DFT results

## SrCuAsF7 [P21/c]
r2SCAN results
volume per atom: 15.7 Å³/atom

## Fe<sub>5</sub>Si<sub>3</sub>(11-22) [No. 193]
r2SCAN results
surface energy per unit area: 1.92 J/m²

## MnRu<sub>2</sub> [No. 63]
r2SCAN results
highest magnetic moment on any atom: 3.30 μ_B
net magnetization: 0.00 T
magnitude of the spin polarization at the Fermi level: 0.00 %
magnetic energy difference ΔE = E<sub>other</sub> − E<sub>FM</sub> (lowest-energy other order): -174 meV per magnetic atom

## Y<sub>2</sub>CrC<sub>2</sub>(0 1 1) [No. 62]
r2SCAN results
E<sub>vac</sub> − E<sub>F</sub>: 2.31 eV